Crystal; Functional; Remark; Shortest bond from adsorbate Ru to surface Ru [Å]; Nearest surface Ru distance from adsorbate C [Å]; Nearest surface Ru distance from adsorbate O [Å]; Nearest surface Ru distance from adsorbate Cl [Å]; Adsorbate Ru–C bond length [Å]; Adsorbate C–O bond length [Å]
RuCl2(CO) adsorbed on Ru(0001); rev-vdW-DF2; some starts fell apart, so it may be short-lived; 2.49; 2.21; 2.25; 2.46; 1.93; 1.25